{"compound": "pristine (111) facet of Ni", "system": "ordered monolayer of the amine C4H11N (R-NH2 → RNH2*, R = butyl), molecules packed at 5.5 per nm², 2 to a cell", "method": "rev-vdW-DF2", "remark": "not checked against measurements; uncertain by about 0.2 μB", "adsorption-induced change in the spin magnetic moment of the ferromagnetic slab [μB per molecule]": -0.2}
{"compound": "pristine (0001) facet of Co", "system": "ordered monolayer of the alkyne C12H5F17 (R-C≡CH → RCC* + ½ H2, R = 1H,1H,2H,2H-perfluorodecyl), molecules packed at 3.17 per nm², 1 to a cell", "method": "rev-vdW-DF2", "remark": "not checked against measurements; uncertain by about 0.2 μB", "adsorption-induced change in the spin magnetic moment of the ferromagnetic slab [μB per molecule]": -1.5}